| Crystal | Space group | Functional | Result |
|---|---|---|---|
| Sr2Si2H7 | P-3 | r2SCAN | density ρ 2.25 g/cm^3; energy relative to competing phases 126 meV per atom; cohesive energy per atom 2.91 eV/atom |
| Tl3Zr2Hf2B3 | P3m1 | r2SCAN | density ρ 11.05 g/cm^3; cohesive energy per atom 5.38 eV/atom; DOS(EF) 0.278 per eV per atom |
| Sn2GeO6 | P2_1/c | r2SCAN+rVV10 | density ρ 6.84 g/cm^3; energy relative to competing phases 40 meV per atom; cohesive energy per atom 4.98 eV/atom |
| Ti3B2N2 | R-3m | r2SCAN | density ρ 5.05 g/cm^3; energy relative to competing phases 35 meV per atom; cohesive energy per atom 6.70 eV/atom; DOS(EF) 0.24 per eV per atom |
| Hf5O2 | C2/c | r2SCAN | density ρ 13.42 g/cm^3; energy relative to competing phases 24 meV per atom; cohesive energy per atom 7.00 eV/atom; DOS(EF) 0.26 per eV per atom |
| ordered Hf0.5Zr0.5Ni3 | P-6m2 | r2SCAN | density ρ 10.20 g/cm^3; cohesive energy per atom 5.46 eV/atom; DOS(EF) 0.296 per eV per atom |
| BeCN2 | Fddd | r2SCAN | density ρ 1.72 g/cm^3; cohesive energy per atom 5.75 eV/atom |
| ordered Cd0.5Zn0.5GeN2 | I-4 | r2SCAN | density ρ 6.43 g/cm^3; energy relative to competing phases 35 meV per atom; cohesive energy per atom 3.84 eV/atom |